Compound  System  Functional  Remark  Result
solid Ru(thd)3  molecular crystal (hypothetical), prototype: Sc analogue, space group: C2/c, f.u. per primitive cell: 4, disorder: approximated by an ordered model  rev-vdW-DF2  this method missed its lab check on differences between like compounds; this functional's sublimation energies depend on the pseudopotentials  static sublimation energy (no vibrations) 153.8 kJ/mol; sublimation enthalpy at 298 K (estimated as the static energy minus 2RT) 148.8 kJ/mol; energy to separate the crystal into unrelaxed molecules 163.4 kJ/mol; energy change of a free molecule on relaxing from its shape in the crystal -9.6 kJ/mol
solid Pt(C8H11O2)2 (C8H11O2 has SMILES CC(=O)C1=C([O-])CCCC1)  molecular crystal, space group Pbca, 4 formula units per primitive cell, hypothetical packing copied from the Pd analogue  r2SCAN+rVV10//rev-vdW-DF2  the same calculation in rev-vdW-DF2 missed its lab check on differences between like compounds  static sublimation energy (no vibrations) 176.3 kJ/mol; sublimation enthalpy at 298 K (estimated as the static energy minus 2RT) 171.3 kJ/mol